formula	space group	theory	remark	result	experimental value
AuCu3-type Ga₃Sc	-	DFT (PBE)	-	elastic constant C44 33.73 GPa; Poisson's ratio (Hill average) 0.289; longitudinal speed of sound in a polycrystal 4.478 km/s; transverse speed of sound in a polycrystal 2.440 km/s; elastic Debye temperature 312.2 K	-
Al₂As₂CoFe	R-3m, no. 166	MACE-MPA-0 (machine-learned potential)	-	elastic constant C44 55.33 GPa	-
NaCl-type CSc	-	DFT (PBE)	-	elastic constant C44 56.68 GPa; Poisson's ratio (Hill average) 0.293; longitudinal speed of sound in a polycrystal 8.292 km/s; transverse speed of sound in a polycrystal 4.485 km/s; elastic Debye temperature 637.0 K	-
GeSi₅	P3m1, no. 156	PET-OMat-S (machine-learned potential)	-	elastic constant C44 52.42 GPa; Poisson's ratio (Hill average) 0.214; Vickers hardness (empirical estimate) 8.799 GPa; longitudinal speed of sound in a polycrystal 7.532 km/s; transverse speed of sound in a polycrystal 4.544 km/s; elastic Debye temperature 543.1 K	-
Sr	Im-3m, no. 229	r2SCAN meta-GGA	-	elastic constant C44 9.94 GPa; Poisson's ratio (Hill average) 0.359	Sr (fcc, Fm-3m): Poisson's ratio = 0.28 (polycrystal)
O₈SnZn₆	Fm-3m, no. 225	r2SCAN meta-GGA	-	elastic constant C44 83.93 GPa; Poisson's ratio (Hill average) 0.324; longitudinal speed of sound in a polycrystal 6.052 km/s; transverse speed of sound in a polycrystal 3.090 km/s; elastic Debye temperature 468.5 K	-
anti-Ruddlesden-Popper OSb₂Sr₄	I4/mmm, no. 139	MACE-MPA-0 (machine-learned potential)	-	elastic constant C44 22.06 GPa; Poisson's ratio (Hill average) 0.234; longitudinal speed of sound in a polycrystal 4.050 km/s; transverse speed of sound in a polycrystal 2.386 km/s; elastic Debye temperature 250.7 K	-
NbScSn₄	I422, no. 97	PET-OMat-S (machine-learned potential)	-	elastic constant C44 28.02 GPa	-
CHfSiTi	R3m, no. 160	SevenNet-l3i5 (machine-learned potential)	-	elastic constant C44 81.87 GPa; Poisson's ratio (Hill average) 0.308; longitudinal speed of sound in a polycrystal 5.893 km/s; transverse speed of sound in a polycrystal 3.101 km/s; elastic Debye temperature 424.9 K	-
AuCuSnBi	P3m1	PET-OMat-S (machine-learned potential)	-	elastic constant C44 18.23 GPa; Poisson's ratio (Hill average) 0.398; longitudinal speed of sound in a polycrystal 2.911 km/s; transverse speed of sound in a polycrystal 1.201 km/s; elastic Debye temperature 142.4 K	-
AsGa₃P₂	I-4m2, no. 119	PET-OMAD-S (machine-learned potential)	-	elastic constant C44 56.13 GPa; Poisson's ratio (Hill average) 0.256; Vickers hardness (empirical estimate) 6.437 GPa; longitudinal speed of sound in a polycrystal 5.332 km/s; transverse speed of sound in a polycrystal 3.053 km/s; elastic Debye temperature 366.4 K	-
AlAsPTl	P3m1, no. 156	SevenNet-0 (machine-learned potential)	-	elastic constant C44 14.25 GPa; Poisson's ratio (Hill average) 0.352; longitudinal speed of sound in a polycrystal 3.976 km/s; transverse speed of sound in a polycrystal 1.899 km/s; elastic Debye temperature 213.9 K	-
BP	P63/mmc	r²SCAN+rVV10	-	elastic constant C44 7.09 GPa; Poisson's ratio (Hill average) 0.224	BP (F-43m): Poisson's ratio = 0.19
InN₇Sc₆	R-3m, no. 166	PET-MAD-S 1.6 (machine-learned potential)	-	elastic constant C44 136.0 GPa	-
ordered In₀.₅Ga₀.₅Se	R3m, no. 160	SevenNet-l3i5+D3(BJ) (machine-learned potential)	-	elastic constant C44 7.05 GPa	-
ordered Ge₀.₁Si₀.₉	I-4, no. 82	PET-OMat-S (machine-learned potential)	-	elastic constant C44 70.99 GPa; Poisson's ratio (Hill average) 0.216; Vickers hardness (empirical estimate) 8.925 GPa; longitudinal speed of sound in a polycrystal 7.908 km/s; transverse speed of sound in a polycrystal 4.758 km/s; elastic Debye temperature 570.6 K	-
ordered Cd₀.₅Zn₀.₅Te	P-4m2, no. 115	PET-MAD-S 1.6 (machine-learned potential)	-	elastic constant C44 24.86 GPa; Poisson's ratio (Hill average) 0.309; longitudinal speed of sound in a polycrystal 3.439 km/s; transverse speed of sound in a polycrystal 1.808 km/s; elastic Debye temperature 190.2 K	-
GeSSe	P3m1, no. 156	DFT-LDA	-	elastic constant C44 12.38 GPa; Poisson's ratio (Hill average) 0.316	-
Al₂CdMgSc₄	R-3m, no. 166	PET-OMat-S (machine-learned potential)	-	elastic constant C44 32.79 GPa	-
AlAsGa₂P₂	P3m1, no. 156	GFN1-xTB (tight binding)	-	elastic constant C44 31.58 GPa	-
CK₂Pb₂S	P3m1, no. 156	SevenNet-l3i5 (machine-learned potential)	-	elastic constant C44 6.53 GPa	-
BC₂Hf₃	I4/mmm, no. 139	PET-OMAD-S (machine-learned potential)	-	elastic constant C44 107.4 GPa	-
K3Sb	P63/mmc	PET-OMAD-S+D3(BJ) (machine-learned potential)	-	elastic constant C44 5.24 GPa; Poisson's ratio (Hill average) 0.261; longitudinal speed of sound in a polycrystal 3.126 km/s; transverse speed of sound in a polycrystal 1.778 km/s; elastic Debye temperature 174.5 K	-
C₂Hf₂NTi	P-3m1, no. 164	MACE-MPA-0 (machine-learned potential)	-	elastic constant C44 185.5 GPa; Poisson's ratio (Hill average) 0.205; longitudinal speed of sound in a polycrystal 6.782 km/s; transverse speed of sound in a polycrystal 4.131 km/s; elastic Debye temperature 601.6 K	-
HgS₂TeZn₂	P3m1, no. 156	Stillinger-Weber (force field)	-	elastic constant C44 21.42 GPa; Poisson's ratio (Hill average) 0.376; longitudinal speed of sound in a polycrystal 4.565 km/s; transverse speed of sound in a polycrystal 2.035 km/s; elastic Debye temperature 237.1 K	-
CdPtS₂	P4/mmm, no. 123	MACE-MPA-0 (machine-learned potential)	-	elastic constant C44 19.29 GPa; Poisson's ratio (Hill average) 0.374; longitudinal speed of sound in a polycrystal 4.252 km/s; transverse speed of sound in a polycrystal 1.907 km/s; elastic Debye temperature 241.9 K	-
Mo₂N₃V	R32, no. 155	SevenNet-l3i5 (machine-learned potential)	-	elastic constant C44 91.89 GPa; Poisson's ratio (Hill average) 0.342; longitudinal speed of sound in a polycrystal 7.643 km/s; transverse speed of sound in a polycrystal 3.745 km/s; elastic Debye temperature 586.3 K	-
tetragonal HfO₂	-	DFT (PBEsol)	-	elastic constant C44 30.20 GPa	-
ordered Ga₀.₅Al₀.₅P	P3m1, no. 156	GFN1-xTB (tight binding)	-	elastic constant C44 30.30 GPa; Poisson's ratio (Hill average) 0.270; Vickers hardness (empirical estimate) 5.649 GPa; longitudinal speed of sound in a polycrystal 6.284 km/s; transverse speed of sound in a polycrystal 3.529 km/s; elastic Debye temperature 417.7 K	-
N₂SiZn	R3m, no. 160	PET-OMat-S (machine-learned potential)	-	elastic constant C44 78.33 GPa	-
RuMoN2	R-3m	PET-OMat-S (machine-learned potential)	-	elastic constant C44 138.3 GPa; Poisson's ratio (Hill average) 0.350; longitudinal speed of sound in a polycrystal 6.746 km/s; transverse speed of sound in a polycrystal 3.239 km/s; elastic Debye temperature 506.2 K	-
HgMnS₂	P3m1, no. 156	DFT-LDA	not the ground state	elastic constant C44 11.70 GPa; largest spin moment on one atom 4.649 μB	-